Computed values

the bimolecular gas-phase exchange SiCl(CH₃)₃ + Zn(C₂H₅)₂ → Si(CH₂CH₃)(CH₃)₃ + Zn(C₂H₅)Cl was studied in transition-state theory with Eckart tunneling on ωB97M-V//ωB97X-D3(BJ) (remark: not checked against measurements), where its log10 of the rate constant in cm³ molecule⁻¹ s⁻¹ (100 °C, high-pressure limit) equals -34.1, its log10 of the rate constant in cm³ molecule⁻¹ s⁻¹ (200 °C, high-pressure limit) equals -30.2, its log10 of the rate constant in cm³ molecule⁻¹ s⁻¹ (300 °C, high-pressure limit) equals -27.7 and its log10 of the rate constant in cm³ molecule⁻¹ s⁻¹ (400 °C, high-pressure limit) equals -25.9.

Within transition-state theory with Eckart tunneling on ωB97M-V//ωB97X-D3(BJ), the gas-phase ligand exchange MoO2Cl2 + Al(N(CH3)2)3 → MoO2(N(CH3)2)Cl + Al(N(CH3)2)2Cl (remark: not checked against measurements; overstated, as the saddle lies below the reactants; the pair may be trapped as a complex) is found to have a log10 of the rate constant in cm³ molecule⁻¹ s⁻¹ (100 °C, high-pressure limit) of -9.7, a log10 of the rate constant in cm³ molecule⁻¹ s⁻¹ (200 °C, high-pressure limit) of -10.6, a log10 of the rate constant in cm³ molecule⁻¹ s⁻¹ (300 °C, high-pressure limit) of -11.6 and a log10 of the rate constant in cm³ molecule⁻¹ s⁻¹ (400 °C, high-pressure limit) of -12.3.

vapor-phase SiH₄ addition to VOCl₃ producing V(SiH₃)(OH)Cl₃ was studied in transition-state theory with Eckart tunneling on CCSD(T)//ωB97X-D3(BJ) (remark: not checked against measurements; a large T1 diagnostic; may be far slower at low pressure; its basis overbinds saddles with such heavy atoms, so the barrier is probably too low), where its log10 of the rate constant in cm³ molecule⁻¹ s⁻¹ (100 °C, high-pressure limit) equals -36.4, its log10 of the rate constant in cm³ molecule⁻¹ s⁻¹ (200 °C, high-pressure limit) equals -31.7, its log10 of the rate constant in cm³ molecule⁻¹ s⁻¹ (300 °C, high-pressure limit) equals -28.5 and its log10 of the rate constant in cm³ molecule⁻¹ s⁻¹ (400 °C, high-pressure limit) equals -26.2.

Within transition-state theory with Eckart tunneling on r2SCAN-D4//ωB97X-D3(BJ), the gas-phase abstraction Ru(C6H6)(chd) + H → Ru(cyclo[CH2CHCHCHCHCH])(C6H6) + H2 (chd: 1,3-cyclohexadiene) (remark: not checked against measurements) is found to have a log10 of the rate constant in cm³ molecule⁻¹ s⁻¹ (100 °C, high-pressure limit) of -9.6, a log10 of the rate constant in cm³ molecule⁻¹ s⁻¹ (200 °C, high-pressure limit) of -9.9, a log10 of the rate constant in cm³ molecule⁻¹ s⁻¹ (300 °C, high-pressure limit) of -10.0 and a log10 of the rate constant in cm³ molecule⁻¹ s⁻¹ (400 °C, high-pressure limit) of -10.1.